Calculated properties

r2SCAN+rVV10 + harmonic transition-state theory on rescaled r2SCAN geometries and vibrations predicts that Bᵢ migration in Ta [P4₂/mnm, #136] (fast-diffusion direction, parallel to the (001) plane) (remark: the same calculation in r2SCAN missed its lab check on diffusivities) has a log10 of the diffusivity in m²/s (100 °C) of -20.6, a log10 of the diffusivity in m²/s (400 °C) of -13.9, a log10 of the diffusivity in m²/s (800 °C) of -10.8, an activation energy of diffusion (Arrhenius slope at 400 °C) of 1.11 eV and a log10 of the diffusion prefactor D0 in m²/s (400 °C) of -5.6.
r2SCAN on r2SCAN+rVV10 geometries gives a surface Pd atom (bonded to 9 Pd, and to 2 C of the adsorbate; 0.3 Å above the adsorbate-free surface's top heavy atom) beside intact adsorbed Ru(EtCp)2 on pristine Pd(111) (θ = 0.95 nm⁻²) (remark: partly dissociated, with a bond stretched by over 18%) a Bader charge of Pd (ground state) of 0.09 e and a Bader charge of Pd (with the core hole, counting its charge) of 0.26 e.
HISS predicts that V_Ge close to the interface between pseudomorphic Ge and Si(001) (in Ge, 5.1 Å from interface 1, site coordinated by 4 Ge, EF at the Ge VBM, chemical potential referenced to Ge) (remark: one site in one model; not checked against measurements) has a formation energy (charge 0) of 2.48 eV, a formation energy (charge -1) of 2.70 eV and a formation energy (charge -2) of 3.20 eV.
PBEsol on HSE06 geometries gives Mn on Ga's site next to Sn on Ga's site in wurtzite GaN [P63mc] (charge 0, spin 5/2, about C1 symmetry, nucleus: Ga with 4 N at 1.90 to 1.96 Å, 3.14 Å from the atom with the most spin) a quadrupole coupling eQVzz/h of ⁶⁹Ga of -10.7 MHz and a net spin on the atom (in its Voronoi cell) of 0.015 electrons.
r2SCAN+rVV10 gives the band of the O-H stretch of weakly hydrogen-bonded OH bonded to Si (the higher in wavenumber of 2 such; 2 modes per cell) at the reacting site before the step O-SiMe3* + SiCl4 → O-SiCl3* + SiMe3Cl (earlier: SiMe3(NMe2) binds at O-H and loses NMe2 as HNMe2) on α-cristobalite SiO2(101) with 4.9 single silanols per nm² (1.6 nm² cell) (remark: such values missed their lab check in r2SCAN+rVV10; rough for a hydrogen-bonded group) an anharmonic wavenumber (Morse estimate) of 3556 cm-1.
r2SCAN gives the (V_O + Cl) complex near the SiO₂/Si₀.₇₅Ge₀.₂₅(001) interface with Si₀.₇₅Ge₀.₂₅ coherently strained to Si (0.3 Å deep in Si₀.₇₅Ge₀.₂₅, measured from interface 1) (remark: one site in one model; one charge is only metastable; the same calculation in HSE06 missed its lab check) a transition level above valence band of Si0.75Ge0.25 (+1/0) of 0.61 eV.
r2SCAN+rVV10 predicts that one NH3 molecule in amorphous SiOₓ with x = 1.5 (modelled as Si44O66) (at one cell's bottleneck, centred 2.77 Å from the nearest atom of the undisturbed glass, closest contact H to O 2.32 Å) (remark: not checked against measurements; the glass is a bond-switching model; for the intact gas, which may also react with the glass; the gas only turns or shifts at the saddle; one of the path's saddles is unconfirmed, so the barrier may be too low) has a barrier to permeation (highest point of the easiest path through the glass, relative to the free gas) of -0.02 eV, a barrier to diffusion (highest point of the easiest path through the glass, relative to the lowest site) of 0.74 eV and a zero-point correction to the barrier to permeation of 0.06 eV.
RPBE//r2SCAN+rVV10 predicts that the removal of one surface atom as InF3(g) on (111)-oriented bixbyite In₂O₃ with 5.1 oxygen atoms per nm² of its clean surface exchanged for fluorine at 2 F per O (in-plane supercell area: 1.78 nm2) (remark: not checked against measurements; a rebuilt layer, which a real surface needn't reach; an upper bound) has a removal energy (at the easiest site found, with any ligands taken from the surface) of 2.48 eV.
HSE06 predicts that the silicon–nitrogen complex (SiY–NO) in cubic Y₂O₃ (charge +3, spin 1/2, on the Y site with 6 O at a mean 2.28 Å, about C1 symmetry, nucleus: O with 3 Y at 2.17 to 2.19 Å, 2.99 Å from the atom with the most spin) has an isotropic ¹⁷O hyperfine coupling a of -6.44 MHz, an axial ¹⁷O hyperfine coupling b (A∥ = a + 2b) of -4.11 MHz, a quadrupole coupling eQVzz/h of ¹⁷O of 0.98 MHz, a field-gradient asymmetry η of 0.22, a net spin on the atom (in its Voronoi cell) of 0.024 electrons and a net s spin on the atom (in its PAW sphere) of 0.001 electrons.
transition-state theory on HSE06//r2SCAN+rVV10 with r2SCAN+rVV10's prefactor predicts that one adsorbed S atom on the bare (10-10) surface of AlN (remark: the same calculation in r2SCAN+rVV10 missed its lab check on barriers) has a rate per path of hopping in the easiest direction (25 °C) of 5.8e-16 s⁻¹, a rate per path of hopping in the easiest direction (100 °C) of 2.9e-10 s⁻¹, a rate per path of hopping in the easiest direction (250 °C) of 0.00094 s⁻¹ and a rate per path of hopping in the easiest direction (400 °C) of 3.8 s⁻¹.
ωB97M-V/C-PCM//B3LYP-D4 predicts that the aqueous oxidation of the Ge-Ge bond of Ge(OGeH3)(GeH3)2-GeH3 (a cluster model of germanium under its native oxide) by H2O2 (alternative path (not the lowest found) via multi-step oxidation, 3 extra explicit waters, 1 M etchant) (remark: this method missed its lab check; ωB97M-V's barriers for Ge and SiGe are far above those from measured etch rates) has a Gibbs energy barrier at 25 °C (largest rise from the reactants or any minimum reached first) of 154.7 kJ/mol.
HSE06 gives the O interstitial near the SiO₂/4H-SiC(11-20) interface (7.4 Å deep in the 4H-SiC at interface 2, 0 charge state bonded to 1 C + 1 Si, -2 charge state bonded to 4 Si) (remark: one site in one model; one charge is only metastable; this method missed its lab check) a transition level above valence band of 4H-SiC (0/-1) of 3.52 eV, a transition level below conduction band of 4H-SiC (0/-1) of -0.38 eV, a transition level above valence band of amorphous SiO2 (0/-1) of 5.65 eV and a transition level below conduction band of amorphous SiO2 (0/-1) of 1.82 eV.
r2SCAN+rVV10//rev-vdW-DF2 gives the reaction CH3CH2I* → CH2CH2I* + H* on Mo(110) precovered with 2.9 (CH3)3CN per nm² (1.75 nm² cell) (remark: not checked against measurements; an adsorbed state may be short-lived) a reaction energy (each species adsorbed separately) of -0.27 eV.
r2SCAN gives an O atom (bonded to 1 Ga and 3 Zn; 3.20 Å from the defect) at interstitial H (charge -1; as a hydroxyl; nearest metals Zn at 2.4 Å, Zn at 2.4 Å, Zn at 2.7 Å, Zn at 2.9 Å and Ga at 3.3 Å) in amorphous Ga-Zn-O with Ga:Zn = 1:2 (remark: such values missed their lab check; a learned potential made the glass; metals trap two of the electrons, and in HSE06 such forms are almost never as stable as charge +1; includes a lasting rearrangement of the glass) a quadrupole coupling C_Q of ¹⁷O of 2.92 MHz and a field-gradient asymmetry η of 0.74.
PBEsol ΔSCF on r2SCAN+rVV10 geometries gives a surface Cu atom (bonded to 8 Cu, and to Cl of the adsorbate; 0.1 Å above the adsorbate-free surface's top heavy atom; one of 3 alike) beside reacted SiHCl3 (split into Cl2HSi (on Cu) and Cl (on Cu)) on bare Cu(100) (coverage 0.99 per nm²) (remark: its lab check passed, but had no case like this; other products may be lower) a core-level Cu 2p3/2 binding energy (from the Fermi level, calibrated to one measured line) of 932.49 eV and a core-level Cu 2p3/2 binding-energy shift (relative to the substrate's own line) of -0.32 eV.
HSE06-D3(BJ)//r2SCAN+rVV10 gives a neutral Si atom on As's site in bare GaAs(111)B surface in its (2×2) phase (1.66 nm² simulation cell) (remark: r2SCAN+rVV10 missed its lab check) a segregation energy from the fifth atomic layer to an adatom's place (negative if favourable) of -0.73 eV, a segregation energy from the fifth atomic layer to the top atomic layer (a site that bears an adatom) (negative if favourable) of -0.16 eV, a segregation energy from the fifth atomic layer to the top atomic layer (a threefold site) (negative if favourable) of -0.18 eV and a segregation energy from the fifth atomic layer to the third atomic layer (negative if favourable) of 0.02 eV.
PBEsol gives the band of the Al-C stretch of CH3 bonded to Al (mixed with the skeletal bend at Al bonded to two C and two O; rock of CH3 bonded to Al; one mode per cell) at the reacting site after the step O-H* + AlMe3 → O-AlMe2* + CH4 on OH-covered monoclinic HfO₂(-111) (2.3 terminal OH nm⁻², 2.3 bridging OH nm⁻²) (slab model with a cell area of 1.3 nm²) (remark: not checked against measurements; the product may have lower forms) an infrared intensity (per cell, field normal to the surface) of 0.7 km/mol.
r2SCAN+rVV10 predicts that the band of the antisymmetric Si-N stretch of NH2 bonded to two Si (mixed with the bend of NH bonded to two Si; 2 modes per cell) at the reacting site after the step N-MoF5* + NH3 → N-MoF4(NH2)* + HF (earlier: MoF6 binds at N-H and loses F as HF; one surface proton had also moved) on NH₂/NH-terminated β-Si₃N₄(0001) (6.0 NH₂ nm⁻², 6.0 NH nm⁻²) (slab model with a cell area of 1.5 nm²) (remark: not checked against measurements; the product may have lower forms; less sure, as it couples to atoms that were held) has an infrared intensity (per cell, field normal to the surface) of 12 km/mol.
HSE06 on r2SCAN geometries gives an O atom (bonded to 3 In and 1 Ga; 3.18 Å from the defect) at an O vacancy (charge 0; the missing O was bonded to 2 In and 1 Ga; nearest metals Ga at 1.6 Å, In at 2.0 Å, In at 2.3 Å, In at 3.6 Å and In at 3.7 Å) in amorphous In-Ga-O with In:Ga = 1:1 (remark: such values missed their lab check; a learned potential made the glass) a quadrupole coupling C_Q of ¹⁷O of 1.37 MHz.
PBEsol on r2SCAN+rVV10 geometries predicts that an unsupported 2-cation-layer Hf₀.₅Zr₀.₅O₂ (110) slab cleaved from the tetragonal P42/nmc phase (hkl for a, b, c = 3.6, 3.6, 5.2 Å, Hf and Zr on alternating planes, lateral lattice relaxed, per-area values on the as-cut area, no adsorbates) (remark: not checked against measurements) has an energy of the crystal that it was cut from relative to the bulk monoclinic (P21/c) phase of 106.6 meV per cation.
harmonic transition-state theory on rev-vdW-DF2 gives the reaction Ru(tmm)(CO)3* + O* → Ru(CH2C(CH)CH2)(CO)3* + OH* on Ru(10-15) precovered with 8.9 O per nm² (1.69 nm² cell, tmm: trimethylenemethane) (remark: this method missed its lab check on clean surfaces' barriers; the layer rearranges into a higher form than its reference, and a lower one may exist; an adsorbed state may be short-lived; the layer rearranges into a lower form than its reference; the layer has a lower arrangement that the search missed; the barrier may be far too high, as the path may not begin at the reactant's lowest pose; the search may have missed a lower arrangement of the layer; may be too fast, as any rise to the separated fragments isn't counted) a log10 of the forward rate constant in s⁻¹ (200 °C, per site at unit coverages) of -3.3, a log10 of the forward rate constant in s⁻¹ (300 °C, per site at unit coverages) of -0.4 and a log10 of the forward rate constant in s⁻¹ (400 °C, per site at unit coverages) of 1.7.
r2SCAN on HSE06 geometries predicts that the tellurium–tin complex (TeSi–SnSi) in Si-I (charge +1, spin 1/2, about C3v symmetry, nucleus: Si with 4 Si at 2.35 to 2.36 Å, 3.62 Å from the atom with the most spin, mean of 6 alike) (remark: probably depends on the cell's size; the isotropic part lacks core polarization) has an isotropic ²⁹Si hyperfine coupling a of -9.88 MHz and an axial ²⁹Si hyperfine coupling b (A∥ = a + 2b) of -0.49 MHz.
r2SCAN ΔSCF predicts that an O atom (bonded to 2 Zr at 1.92 to 2.07 Å and 1 Ti at 2.07 Å; 3.3 Å from the defect's centre; 2.0 Å into the monoclinic ZrO2(010) from the electrode's outer plane) at Cl on O's site (2.3 Å into the monoclinic ZrO2(010) from the electrode's outer plane) in a stack of m-phase ZrO₂(010) film between TiN(001) contacts (remark: atoms' shifts narrowly missed their lab check; one small model of the interface; the stack has a lower, rebuilt form; includes a wider rearrangement of the stack; the stack's own moments are left out; the oxide's binding energies are probably too high) has a core-level O 1s binding energy (from the Fermi level, calibrated to one measured line) of 531.04 eV.
rev-vdW-DF2 predicts that solid Yb(C11H21Si2)3 (C11H21Si2 has SMILES C[Si](C)(C)c1cc[c-]([Si](C)(C)C)c1) (molecular crystal, space group P21/c, Z = 4 in the primitive cell) (remark: this method missed its lab check on differences between like compounds; this functional's sublimation energies depend on the pseudopotentials) has a static sublimation energy (no vibrations) of 182.6 kJ/mol, a sublimation enthalpy at 298 K (estimated as the static energy minus 2RT) of 177.6 kJ/mol, an energy to separate the crystal into unrelaxed molecules of 192.8 kJ/mol and an energy change of a free molecule on relaxing from its shape in the crystal of -10.2 kJ/mol.